Calculated properties

Q: What does RPBE give for the (110) surface of inverse Heusler Fe2CoSi in F-43m (remark: on (110), next to Co, Fe and Si)?
A: The energy of N2's fragments side by side in RPBE is -0.29 eV.